compound & system & functional & remark & result \\
\hline
amorphous In-Ga-Zn oxide (In:Ga:Zn = 1:2:1) & O atom (bonded to 1 In, 1 Ga and 1 Zn; 3.22 Å from the defect) at interstitial H (charge -1; as H on metal; nearest metals Ga at 1.6 Å, Ga at 2.7 Å, Zn at 2.7 Å, Zn at 3.0 Å and Zn at 3.3 Å) & LAK on r2SCAN geometries & such values missed their lab check; a learned potential made the glass; usually not the lowest form at this charge; the sign means little, as η is near 1 & oxygen-17 quadrupolar coupling C_Q 4.85 MHz \\
amorphous phase of In-Ga-Zn-O with 1:3:6 cation stoichiometry & O atom (bonded to 1 Ga and 3 Zn; 2.92 Å from the defect) at an O vacancy holding two H (charge +2; as one H on metal and a hydroxyl; the missing O was bonded to 2 Ga and 1 Zn; nearest metals Ga at 1.8 Å, Ga at 1.9 Å, Zn at 2.6 Å, Zn at 3.2 Å and Ga at 3.4 Å) & DFT-r2SCAN & such values missed their lab check; a learned potential made the glass & oxygen-17 quadrupolar coupling C_Q -3.65 MHz; quadrupolar asymmetry parameter η$_{Q}$ 0.89 \\
amorphous phase of In-Ga-Zn-O with 3:2:1 cation stoichiometry & O atom (bonded to 4 In; 3.04 Å from the defect) at an O vacancy (charge 0; the missing O was bonded to 2 In and 1 Ga; nearest metals In at 1.5 Å, In at 1.8 Å, Ga at 2.2 Å, In at 3.6 Å and Ga at 3.7 Å) & HSE06 on r2SCAN geometries & such values missed their lab check; a learned potential made the glass; the structure isn't a minimum in HSE06; the sign means little, as η is near 1 & oxygen-17 quadrupolar coupling C_Q 2.18 MHz \\
amorphous oxide of In and Ga in the atomic ratio 1:5 & O atom (bonded to 3 Ga; 2.85 Å from the defect) at an O vacancy (charge 0; the missing O was bonded to 3 Ga; nearest metals Ga at 1.4 Å, Ga at 1.7 Å, Ga at 2.1 Å, Ga at 3.1 Å and Ga at 3.6 Å) & LAK on r2SCAN geometries & such values missed their lab check; a learned potential made the glass & oxygen-17 quadrupolar coupling C_Q 4.68 MHz \\
amorphous oxide of In and Ga in the atomic ratio 2:1 & O atom (bonded to 2 In and 1 Ga; to 3 In and 1 Ga without the defect; 3.79 Å from the defect) at an O vacancy holding one H (charge +1; as H on metal; the missing O was bonded to 4 In; nearest metals In at 2.0 Å, In at 2.3 Å, In at 2.4 Å, In at 2.5 Å and In at 3.3 Å) & HSE06 on r2SCAN geometries & such values missed their lab check; a learned potential made the glass; includes a lasting rearrangement of the glass & oxygen-17 quadrupolar coupling C_Q 5.46 MHz \\
amorphous oxide of In and Ga in the atomic ratio 1:1 & O atom (bonded to 1 In and 2 Ga at 1.90 to 2.08 Å), defect-free, melt-quenched sample 6 & HSE06 on r2SCAN geometries & such values missed their lab check; a learned potential made the glass & oxygen-17 quadrupolar coupling C_Q 5.29 MHz \\
amorphous In-Ga-Zn oxide (In:Ga:Zn = 5:1:6) & O atom (bonded to 2 In and 2 Zn; 3.01 Å from the defect) at interstitial H (charge -1; as a hydroxyl; nearest metals Zn at 2.2 Å, Zn at 2.4 Å, In at 2.5 Å, Zn at 2.7 Å and In at 2.7 Å) & HSE06 on r2SCAN geometries & such values missed their lab check; a learned potential made the glass; it may ionize in a larger cell; metals trap two of the electrons, and in HSE06 such forms are almost never as stable as charge +1; the sign means little, as η is near 1 & oxygen-17 quadrupolar coupling C_Q -1.50 MHz \\
amorphous phase of In-Ga-Zn-O with 2:1:3 cation stoichiometry & O atom (of a hydroxyl; neighbours Ga at 1.87 Å (which has 4 O), In at 2.17 Å (5 O); H at 0.996 Å; 1.0 Å from the defect) at an O vacancy holding two H (charge +2; as one H on metal and a hydroxyl; the missing O was bonded to 1 Ga and 3 Zn; nearest metals Zn at 1.9 Å, Zn at 2.0 Å, Zn at 2.3 Å, Ga at 3.1 Å and Zn at 3.4 Å) & DFT-r2SCAN & such values missed their lab check; a learned potential made the glass; the sign means little, as η is near 1 & oxygen-17 quadrupolar coupling C_Q -4.08 MHz; quadrupolar asymmetry parameter η$_{Q}$ 0.89 \\